1. MgO, H at the O position: DD-RSH-CAM minimum H–Mg interatomic distance in charge state +1 2.21 Å, hydrogen displacement from the lattice site in the +1 charge state 0.00 Å, minimum H–Mg interatomic distance in charge state -1 1.74 Å, hydrogen displacement from the lattice site in the -1 charge state 1.47 Å